Calculated properties

Compound & Symmetry & System & Functional & Remark & Result & experiment \\
\hline
Co5Ge4Ni2 & P3m1 & - & DFT-r2SCAN & - & unit-cell edge length a 3.956 Å; lattice parameter c 9.899 Å & - \\
Ca3Ge2Sr & Pmc21 & - & DFT-r2SCAN & - & hole effective mass (harmonic mean over directions) 0.399 m_e & - \\
rutile magnesium fluoride & P42/mnm & (101) surface, film thickness 12.8 Å & HSE12 & - & theoretical band gap 8.84 eV & bulk MgF2 (P42/mnm): band gap = 12.2 eV \\
Au2Pd5Zn2 & C2/m & (010) surface, film thickness 7.9 Å & HISS & doubtful & average DOS within approximately ±0.2 eV of the Fermi level 0.201 states/eV per atom & - \\
F6HoNaRb2 & I4/m & Cs substituting for Rb (CsRb), 1 out of 6 & DFT-r2SCAN & - & theoretical largest energy gap near the Fermi level 2.974 eV; theoretical electronic gap between occupied and empty levels 2.974 eV & - \\
As4Ga6InP3 & P1 & neutral vacancy on the Ga sublattice (VGa) (site 6 of 6), 28-atom cell, chemical potentials of the pure elements & DFT-PBEsol & - & formation energy 3.52 eV & - \\
Cs2Sb & Pnma & (110) surface, film thickness 8.8 Å & DFT-PBEsol & - & E_vac − E_CBM 1.50 eV & - \\
NiPS & Pca21 & (010) surface, film thickness 11.0 Å & DFT-HSE06 & - & theoretical band gap 0.00 eV & - \\
Hf2IrTa & P4/mmm & Ni substituting for Ir (NiIr), 1 out of 8 & MS-B86bl & - & average DOS within approximately ±0.4 eV of the Fermi level 0.844 states/eV per atom & - \\
Cl2GeY2 & - & S substituting for Cl (SCl) in a sheet, 1 out of 14 & r²SCAN+D3(BJ)-ATM & doubtful: it includes the strain energy of another functional's geometry & energy of substitution 0.90 eV & - \\
ZrPdIn2 & Cmcm & (110) surface, 8.1 Å film & r²SCAN+rVV10 & - & surface formation energy 1.72 J/m^2 & - \\
Ga2Al3 & R-3m & Pb substituting for Al (next to 6 Al and 6 Ga), 1 in 21 & mBEEF & doubtful: it includes the strain energy of another functional's geometry & energy of substitution 1.02 eV & - \\
wurtzite-derived zinc titanium nitride & - & (010) surface, film thickness 13.0 Å & DFT-HSE06 & - & E_vac − E_CBM 2.14 eV & - \\
Au4Si3Sr2Zn & C222 & Al substituting for Si (AlSi) (5-fold site), 1 out of 9 & SOGGA11 & doubtful: it includes the strain energy of another functional's geometry & energy of substitution -0.59 eV & - \\
In3GaAl4As8 & Cm & neutral Ga-on-As antisite (site 2 of 8), 32-atom cell & EV93 & doubtful & total spin moment ms of the cell 0.228 μB; maximum atom-resolved spin moment 0.034 μB & - \\
Ag2LaY3 & P4/mmm & - & SOGGA & - & cell volume per atom 26.0 Å³/atom & - \\